Calculated properties

| Formula | Symmetry | System | Functional | Remark | Result |
|---|---|---|---|---|---|
| HfO2(-111) (monoclinic, hydroxylated, 2.3 terminal OH nm⁻² + 2.3 bridging OH nm⁻²) | - | C atom (bonded to 2 H, C and S) of intact adsorbed BuSH, surface coverage 0.76 nm⁻² | r²SCAN+rVV10 | - | d_C-H 1.09 Å; length of the C–C bond 1.52 Å; d_C-S 1.82 Å; height above the topmost non-hydrogen atom of the adsorbate-free surface 1.7 Å |
| α-cristobalite SiO2(101) with 4.9 single silanols per nm² | - | reaction O-H* + NbF5 → O-NbF4* + HF (first ligand exchange), 1.63 nm² cell | RPBE//r²SCAN+rVV10 | r2SCAN+rVV10 missed its lab check on barriers | ΔE‡ relative to the adsorbed reactants 0.83 eV; transition-state energy relative to the separated reactants 0.44 eV; back-reaction barrier from the surface-bound products 0.62 eV; overall barrier for reaction and desorption, taken as the largest uphill energy difference from any earlier to any later state 0.83 eV |
| gaseous FeI(CO)3 | - | name: tricarbonyliodoiron | ωB97M-V//ωB97X-D3(BJ) | not checked against measurements; a ground state's spin is unsure | ionisation energy (vertical) 8.31 eV; electron affinity (adiabatic) 2.59 eV |
| cubic Al | Fm-3m, No. 225 | pair of substitutional tungsten (replacing aluminum) and interstitial oxygen atoms, supercell of 108 sites, pair distance 3.44 Å, 2 shared host neighbours, O with 4 neighbouring Al | RPBE on rescaled r²SCAN geometries | not checked against measurements; takes r2SCAN's k-mesh correction, which is too large for this functional; may not be converged with the k-mesh | pair binding energy (positive when binding is favorable) 0.036 eV |
| layer of N adatoms on the (110) surface of NiAl with mixed Al-Ni termination | - | supercell area of 0.94 nm² | RPBE//rev-vdW-DF2 | not checked against measurements; the surface itself rearranges | integral formation energy per adsorbate at 6.4 nm⁻², referred to gaseous N2 0.32 eV; integral formation energy per adsorbate at 10.7 nm⁻², referred to gaseous N2 0.37 eV |
| an isolated pair of neutral Mg and Ga atoms | - | lowest electronic state found, relative to the separate atoms | scalar-relativistic CCSD(T) | not checked against measurements | interatomic potential energy U(r) at r = 1.8 Å 3.987 eV; interatomic potential energy U(r) at r = 2 Å 1.799 eV; interatomic potential energy U(r) at r = 2.2 Å 0.624 eV; interatomic potential energy U(r) at r = 2.4 Å 0.041 eV; interatomic potential energy U(r) at r = 2.6 Å -0.209 eV |
| reaction Cu(iPr-amd)* → Cu* + iPr-amd* on Cu(111) | - | iPr-amd: N,N'-diisopropylacetamidinate | rev-vdW-DF2 | this method missed its lab check | intrinsic activation energy of the surface step, from the adsorbed reactant 0.39 eV; transition-state level on the energy profile, with the gas-phase reactant as zero -2.55 eV |
| tetragonal LaPtGe | I4_1md, No. 109 | r2SCAN-relaxed structure | hybrid DFT (HSE06) | - | a-axis ρ₀λ figure of merit in the constant-mean-free-path approximation 19.8 ×10⁻¹⁶ Ω m²; c-axis ρ₀λ figure of merit in the constant-mean-free-path approximation 27.6 ×10⁻¹⁶ Ω m²; ρ×λ figure of merit (constant mean free path, from the isotropic average of the conductivity tensor) 21.9 ×10⁻¹⁶ Ω m² |
| magnesium-doped tetragonal ZrO2 (space group P42/nmc) with Mg on 6.25% of its cation sites and compensating vacancies on 3.12% of its O sites | - | polar-phase (111) in-plane lattice, ε_∥ = 0%, this phase in its lowest-energy epitaxial orientation, single quasirandom Zr30Mg2O62 supercell | DFT (r2SCAN) | not checked against measurements | short lattice constant of the pseudocubic cell 5.089 Å; intermediate pseudo-cubic cell parameter 5.090 Å; longest pseudocubic lattice parameter 5.197 Å |
| isolated slab with 8 metal-atom layers built from bulk ferroelectric Pca21 Hf0.5Zr0.5O2 in the (110) orientation | - | P ∥ c, alternating Hf/Zr planes, 3 HF(ads)/37 Å² on each face | r²SCAN+rVV10 | not checked against measurements | distance between cation planes 1 and 2, counting inward from the surface (average of top and bottom faces) 1.625 Å; distance between cation planes 2 and 3, counting inward from the surface (average of top and bottom faces) 2.024 Å; distance between cation planes 3 and 4, counting inward from the surface (average of top and bottom faces) 1.612 Å; distance between cation planes 4 and 5, counting inward from the surface (average of top and bottom faces) 2.034 Å |
| CoCp(CO)2 adsorbed on fluorinated β-Ga2O3(010), with 2.9 terminal F and 8.7 bridging F per nm² | - | adsorbed as the whole molecule, 0.73 per square nanometre | r²SCAN+rVV10 | not checked against measurements; the surface is metastable, as it has a lower form; a bond of the surface opens | E_ads (negative for stable adsorption) -1.87 eV |
| reaction Ru(dmbd)* → Ru(CH3C(CH2)C(CH2)CH2)* + H* on Ru(10-15) | - | dmbd: 2,3-dimethylbutadiene | RPBE//rev-vdW-DF2 | this method puts whole depositions too far uphill | surface reaction energy ΔE, each adsorbate in its own cell -0.50 eV |
| alpha-Al2O3 | - | aluminum-site arsenic (AsAl), charge +1, spin 1/2, about C3 symmetry, nucleus: O with 3 Al at 1.89 to 2.02 Å and 1 As at 2.00 Å, 2.0 Å from the atom with the most spin, mean of 3 alike | r²SCAN on HSE06 geometries | this charge is never the stable one; the sign means little, as η is near 1 | ¹⁷O C_Q 3.10 MHz |
| cubic TaC | Fm-3m, No. 225 | random substitution of tantalum by tungsten, Ta-site fraction 24%, overall site fraction 12.0/100 | r²SCAN on PBEsol geometries | - | Fermi-level DOS per atom 0.30 states/(eV atom) |
| (110)-oriented Mo surface carrying 50% of a monolayer of O in threefold hollows with 2×1 ordering | - | reaction NH3 → NH2* + H* (dissociative adsorption), 1.12 nm² supercell | transition-state theory on rev-vdW-DF2//r²SCAN+rVV10 | r2SCAN+rVV10 missed its lab check on barriers | log10 r (r in s⁻¹ per free site), from the gas phase at 1 Torr and 300 °C 3.5; log10 r (r in s⁻¹ per free site), from the gas phase at 1 Torr and 400 °C 3.4; lg(k/s⁻¹), adsorbed state → TS, at 100 °C 1.3; lg(k/s⁻¹), adsorbed state → TS, at 200 °C 3.6; lg(k/s⁻¹), adsorbed state → TS, at 300 °C 5.2; lg(k/s⁻¹), adsorbed state → TS, at 400 °C 6.3 |
| gas-phase reaction ZnH(NMe2) → ZnH2 + MeN=CH2 | - | - | PBE0-D3(BJ) | not checked against measurements | enthalpy of activation at 298 K (one step) 169.9 kJ mol⁻¹; single-step entropy of the transition state relative to the reactants at 298 K and 1 bar 5 J/(mol K) |
| 180° domain wall on the (10-10) plane in wurtzite BeO | - | IDB* model of the zigzag inversion domain boundary, ε_11 = ε_22 = -2% (3 = polar axis) | r²SCAN+rVV10 | not checked against measurements; small changes of the gap are unreliable | calculated band gap E_g (of a single domain, on the supercell's k-mesh) 8.8 eV; calculated band gap E_g (with the walls, on the supercell's k-mesh) 8.8 eV; VBM position relative to the single-domain VBM -0.02 eV; CBM relative to the single-domain CBM -0.02 eV |
| gas-phase dissociation Ga(acac)⁺ → Ga + acac⁺ (rearranged) | - | acac: acetylacetonato | ωB97M-V//ωB97X-D3(BJ) | not checked against measurements | reaction energy for dissociation at 0 K 4.58 eV |
| Ga-Zn-O in the amorphous phase (Ga:Zn at. ratio 2:1) | - | O atom (bonded to 2 Ga and 1 Zn; 3.49 Å from the defect) at interstitial H (charge -1; as a hydroxyl; nearest metals Ga at 2.5 Å, Ga at 2.5 Å, Zn at 2.9 Å, Ga at 3.0 Å and Ga at 3.2 Å) | HSE06 on r²SCAN geometries | such values missed their lab check; a learned potential made the glass; metals trap two of the electrons, and in HSE06 such forms are almost never as stable as charge +1; includes a lasting rearrangement of the glass | oxygen-17 quadrupolar coupling C_Q 4.84 MHz |
| the gas-phase ligand exchange Ir(CH2CHCH2)(CO)3 + BH3 → IrH(CO)3 + BH2CH2CHCH2 | - | - | ωB97X-D3(BJ) | - | S(products) − S(reactants) at 298 K and 1 bar 46.9 J/(mol K); ΣZPE(products) − ΣZPE(reactants) 3.4 kJ mol⁻¹ |
| two-atom system of uncharged Be and Na in free space | - | zero of energy at infinitely separated atoms, lowest electronic state obtained | scalar-relativistic LDA | not checked against measurements | interatomic potential energy U(r) at r = 2 Å 0.630 eV; interatomic potential energy U(r) at r = 2.2 Å 0.012 eV; interatomic potential energy U(r) at r = 2.4 Å -0.318 eV; interatomic potential energy U(r) at r = 2.6 Å -0.466 eV |
| InP (F-43m) with Te on 1.56% of the P sites (3.1×10²⁰ cm⁻³) | - | periodic array of neutral dopants, at the undoped r2SCAN+rVV10 lattice, no spin-orbit coupling | TASK on r²SCAN geometries | the same calculation in HSE06 missed its lab check | calculated doping-induced band gap change between the host-like band edges -0.003 eV |
| Ga-Zn-O in the amorphous phase (Ga:Zn at. ratio 1:5) | - | O atom (bonded to 1 Ga and 2 Zn; 3.79 Å from the defect) at interstitial H (charge -1; as H on metal; nearest metals Zn at 1.6 Å, Zn at 1.8 Å, Zn at 1.9 Å, Zn at 3.3 Å and Zn at 3.4 Å) | DFT (r2SCAN) | not checked against measurements; a learned potential made the glass; usually not the lowest form at this charge; without the cell's charged background, about 0.2 eV higher per unit of positive charge; with the core hole its sign may differ | initial-state ΔBE(O 1s) vs. the O mean in the defect-free film -0.24 eV; O 1s binding energy shift in the initial-state approximation, relative to the same atom without the defect 0.12 eV |
| amorphous InGaZnO4 generated with a cooling rate of 3 K/ps | - | O atom (bonded to 1 In, 1 Ga and 2 Zn; 2.93 Å from the defect) at interstitial H (charge -1; as H on metal; nearest metals Zn at 1.7 Å, In at 1.8 Å, In at 2.8 Å, Ga at 3.3 Å and Zn at 3.5 Å) | LAK on r²SCAN geometries | such values missed their lab check; a learned potential made the glass; usually not the lowest form at this charge | oxygen-17 quadrupolar coupling C_Q -2.50 MHz |
| ZrO2 in the tetragonal P42/nmc phase with 12.5% indium and 12.5% tantalum substitution on the cation sublattice | - | cell and ions relaxed to zero stress, single Zr24In4Ta4O64 SQS cell | hybrid DFT (HSE06) | not checked against measurements; the tetragonal cell is distorted, and is tetragonal only on average | short lattice constant of the pseudocubic cell 5.069 Å; intermediate pseudo-cubic cell parameter 5.090 Å; longest pseudocubic lattice parameter 5.311 Å |
| antiphase boundary on (0 0 1) with displacement vector 1/2[1 -1 0] in L12 Al3Lu | - | - | DFT (r2SCAN) | - | areal excess volume 0.38 Å; minimum Al–Al separation 2.93 Å; smallest distance between an aluminum atom and any lutetium atom 2.93 Å; minimum Lu–Lu separation 4.15 Å |
| SiH3Br(a) → SiH2Br(a) + H(a) on the W(110) facet | - | - | optB88-vdW//rev-vdW-DF2 | not checked against measurements | surface reaction energy ΔE, each adsorbate in its own cell -0.40 eV |
| amorphous In-Ga oxide (In:Ga = 1:5) | - | In atom (neighbours O at 2.13, 2.13, 2.14, 2.20, 2.23 and 2.27 Å; nearest metal Ga at 2.99 Å; 2.83 Å from the defect) at interstitial H (charge 0; as H on metal; nearest metals Ga at 2.2 Å, In at 2.8 Å, Ga at 2.8 Å, Ga at 3.0 Å and Ga at 3.1 Å) | DFT (r2SCAN) | a learned potential made the glass; the structure isn't a minimum in HSE06; this method's Ga and In couplings were 30 to 70% too small in two measured radicals; the isotropic part lacks core polarization; this form is never the stable one in HSE06 | ¹¹⁵In isotropic hyperfine coupling constant -54.2 MHz; smallest-magnitude principal value of the ¹¹⁵In hyperfine tensor -53.1 MHz; ¹¹⁵In HFCC (intermediate-magnitude principal component) -53.3 MHz; principal ¹¹⁵In hyperfine coupling constant of greatest magnitude -56.0 MHz |
| NiCl2 on δ-Ni2Si(100), Ni-terminated, in the b < a < c axis setting | - | - | detailed balance with unit sticking on optB88-vdW//rev-vdW-DF2 | the same calculation in rev-vdW-DF2 missed its lab check on binding energies | log10 of the thermal desorption rate constant k_des in s⁻¹ at 200 °C -22.5; log10 of the thermal desorption rate constant k_des in s⁻¹ at 300 °C -15.7; log10 of the thermal desorption rate constant k_des in s⁻¹ at 400 °C -10.9 |
| amorphous Si3N4 with 4.3 NH2 and 4.3 NH per nm² | - | tricarbonyl(cycloheptatriene)molybdenum adsorbed on a full inhibitor layer of acetylacetone (enol) (bound by Hacac + NH2* → C5H7O2* + NH3; 3.4 per nm²), 1.16 nm² cell, gas at 10 Pa | transition-state theory on ωB97M-V//r²SCAN+rVV10 | not checked against measurements; one patch of a glass that a learned potential made; the slab has a lower form; with estimated vibrations | common logarithm of the fraction of sites occupied by the intact molecule at equilibrium at 250 °C, disregarding reactions -8.3 |
| amorphous In-Ga-Zn oxide (In:Ga:Zn = 3:1:2) | - | Zn atom (bonded to 4 O; 3.70 Å from the defect) at an O vacancy (charge +2; the missing O was bonded to 1 In, 1 Ga and 2 Zn; nearest metals Ga at 1.9 Å, In at 2.4 Å, Zn at 2.4 Å, Zn at 2.9 Å and Zn at 3.0 Å) | HSE06 on r²SCAN geometries | such values missed their lab check; a learned potential made the glass; includes a lasting rearrangement of the glass | electric quadrupole interaction constant C_Q(⁶⁷Zn) 17.2 MHz |
| layered hexagonal (held flat) Al0.83Sc0.17N with compensating vacancies on 4.17% of the cation sites and compensating vacancies on 4.17% of the N sites | - | cell and ions relaxed to zero stress, single Al38Sc8N46 SQS cell | DFT (r2SCAN) | - | a 3.368 Å; c-axis lattice constant 4.230 Å |